{"formula": "substitutional Sb on the Si site 4.5 Å below the Mo/Si-terminated (110) surface of tetragonal MoSi2", "xc": "rev-vdW-DF2", "vertical offset of Sb above the highest atoms of the clean substrate [Å]": -4.50, "off-site displacement of Sb [Å]": 0.06, "shortest Sb–Mo distance [Å]": 2.65, "shortest Sb–Si distance [Å]": 2.70, "net Bader charge of Sb [e]": 0.03, "largest host-lattice atomic displacement u_max [Å]": 0.17}
{"formula": "zinc blende GaAs", "case": "Cu-Ga pair (Cu_Ga–Ga_As), ground-state structure at each charge state q", "xc": "HSEsol", "remark": "the spin is unsure", "charge-state transition level (0/-) referenced to the VBM [eV]": 0.43, "dε(0/-1)/dP, referenced to the VBM [meV/GPa]": -22, "pressure coefficient of E_C − ε(0/-1) [meV/GPa]": 132}
{"formula": "hydroxylated monoclinic HfO2(-111), with 2.3 terminal OH and 2.3 bridging OH per nm²", "case": "reaction O-H* + InCp → O-In* + CpH (first ligand exchange), periodic cell with a 1.31 nm² cross section", "xc": "transition-state theory on r2SCAN+rVV10", "remark": "this method missed its lab check on barriers; other bonds change too", "base-10 logarithm of the forward reaction rate (s⁻¹ per vacant site) for the gaseous reactant at 1 Torr and 100 °C": 4.1, "base-10 logarithm of the forward reaction rate (s⁻¹ per vacant site) for the gaseous reactant at 1 Torr and 200 °C": 3.6, "base-10 logarithm of the forward reaction rate (s⁻¹ per vacant site) for the gaseous reactant at 1 Torr and 300 °C": 3.3, "base-10 logarithm of the forward reaction rate (s⁻¹ per vacant site) for the gaseous reactant at 1 Torr and 400 °C": 3.2, "log10 surface reaction rate constant (s⁻¹, from the adsorbed state, 100 °C)": 4.8, "log10 surface reaction rate constant (s⁻¹, from the adsorbed state, 200 °C)": 6.7}
{"formula": "the gas-phase ion-pair formation e⁻ + Zr(OMe)4(PH3) → Zr(OMe)3(PH3)⁺ + OCH3⁻ + e⁻", "xc": "r2SCAN-D4//ωB97X-D3(BJ)", "remark": "not checked against measurements", "0 K thermochemical threshold energy [eV]": 7.76}
{"formula": "amorphous ternary oxide containing indium and gallium in a mole ratio of 2 to 1", "case": "O atom (neighbours Ga at 1.92 Å (which has 6 O), Ga at 1.97 Å (5 O), In at 2.06 Å (5 O); 2.52 Å from the defect) at an O vacancy (charge 0; the missing O was bonded to 2 In and 1 Ga; nearest metals Ga at 1.5 Å, In at 1.9 Å, In at 2.4 Å, In at 3.2 Å and Ga at 3.3 Å)", "xc": "r2SCAN ΔSCF", "remark": "not checked against measurements; a learned potential made the glass", "oxygen 1s core-level binding energy minus its mean value in the film without defects [eV]": -0.32}
{"formula": "breaking of the In-As bond in a cluster model of InAs, In(OH)2(H2O)-AsH2, on reaction with OH⁻ in the aqueous phase", "case": "6 additional explicit water molecules, 1 M etchant, hydrolysis", "xc": "ωB97M-V/SMD//B3LYP-D4", "remark": "this method missed its lab check; includes the metal's uptake of water; the metal may hold too few waters", "electronic energy of the entrance-channel complex relative to the separated-reactant asymptote [kJ mol⁻¹]": -121.6, "electronic energy of the first transition state relative to the separated reactants (In-As breaks) [kJ/mol]": -18.5, "electronic energy of the intermediate relative to the separated reactants (with the bond broken and no new group other than water on the metal) [kJ/mol]": -22.7, "TS2 electronic energy (H transfer, vs. free reactants) [kJ mol⁻¹]": 0.0, "electronic energy change from the isolated reactants to the product complex [kJ mol⁻¹]": -56.8}
{"formula": "amorphous phase of InGaZnO4", "case": "reaction Zn-O + NH3 → Zn-NH2 + H-O of one molecule with one Zn-O bond, at one 1.95 Å bond picked for a low transition state and for a low product, with the attacked Zn bonded to 4 O, and the leaving O to 2 Zn, 1 Ga and 1 In at angles of 90°, 104° and 157° to the bond", "xc": "PBE0-D3(BJ) on r2SCAN+rVV10 geometries", "remark": "the same calculation in r2SCAN+rVV10 missed its lab check on reaction energies; a learned potential made the glass; other bonds change too; the search is unsure in glasses with a metal; the attacked bond doesn't fully break", "reaction energy relative to the gas-phase molecule and the pristine glass (negative = exothermic) [eV]": -0.41}
{"formula": "amorphous 2:3:1 indium-gallium-zinc oxide", "case": "O atom (bonded to 2 In and 1 Ga; 2.99 Å from the defect) at an O vacancy (charge +2; the missing O was bonded to 1 In, 1 Ga and 1 Zn; nearest metals Zn at 1.7 Å, Ga at 1.9 Å, In at 2.3 Å, Ga at 3.5 Å and Ga at 3.8 Å)", "xc": "r2SCAN meta-GGA", "remark": "such values missed their lab check; a learned potential made the glass", "¹⁷O quadrupolar coupling constant C_Q [MHz]": 3.39, "EFG asymmetry parameter η": 0.11}
{"formula": "bare GaP(110)", "case": "etch step (*P)2(*PCl)GaCl → the surface without it + GaCl(g) (GaCl leaving; once the site has reacted with 1 Cl2), 1.25 nm² cell", "xc": "rev-vdW-DF2//r2SCAN+rVV10", "remark": "not checked against measurements; it's only for a move to another site; the saddle may be that of another motion", "ΔE‡ [eV]": 2.57, "E_a,rev (from the adsorbed products) [eV]": 1.15, "overall energy barrier, desorption included (largest energy rise from any state to any later state) [eV]": 2.57}
{"formula": "the gas-phase dissociation LaCl2(NEt2)⁺ → LaCl(NEt2)⁺ (rearranged) + Cl", "xc": "ωB97M-V//ωB97X-D3(BJ)", "remark": "not checked against measurements", "ΔE_diss(0 K) [eV]": 2.98}
{"formula": "substitutional S on Si sites at the MoSi2(110)/TaN(0001) interface (tetragonal MoSi2, N-terminated WC-type TaN)", "case": "1 solute per 0.71 nm², 4:9 surface unit cell match, twist angle 0.1°, TaN strain 2.8% and 2.5%", "xc": "DFT (PBEsol)", "remark": "not checked against measurements; an idealized interface, with no sites tried inside the TaN", "segregation energy at the most stable site, relative to a substitutional site in bulk MoSi2 (negative = favorable segregation) [eV]": -1.25}
{"formula": "P_Si at the coincidence interface of tetragonal MoSi2(110) with TiN(001)", "case": "1 solute per 1.06 nm², 6:12 surface unit cell match, twist angle 1.7°, TiN strain 2.7% and -3.8%", "xc": "DFT (PBEsol)", "remark": "the same calculation in r2SCAN missed its lab check; an idealized interface, with no sites tried inside the TiN", "Rice-Wang change in work of separation per solute atom, solute on the MoSi2 fracture surface (negative if embrittling) [eV]": 0.20}